A surface Co atom (bonded to 9 Co, and to Cl of the adsorbate; 0.2 Å above the adsorbate-free surface's top heavy atom; one of 3 alike) beside intact adsorbed AlCl3 on Co(0001) (clean surface) (1.19 nm⁻² coverage) was studied in r2SCAN+rVV10 (remark: at best metastable, as a reacted form is lower), where its shortest bond length Co-Co equals 2.45 Å, its longest bond length Co-Co equals 2.54 Å and its bond length Co-Cl (to the adsorbate) equals 2.59 Å.